Hf5Ga (Cmmm), Pb at the Ga position, 1 in 6 / r2SCAN meta-GGA / energy of substitution 0.65 eV